Bi₃N₅ (space group Imm2) by PET-OMat-S (machine-learned potential) → compression modulus 93 GPa
half-Heusler GeHfPt (space group F-43m) by PET-MAD-S 1.6 (machine-learned potential) → compression modulus 154 GPa
Se (space group P3121) by r2SCAN+D4 (remark: doubtful: it relaxed to a cell whose proportions differ from the given one's by over 8%) → compression modulus 18 GPa [experiment: bulk modulus 8.3 GPa (298 K)]
Al₃AsP₂ (space group I-4m2) by rev-vdW-DF2 → compression modulus 78 GPa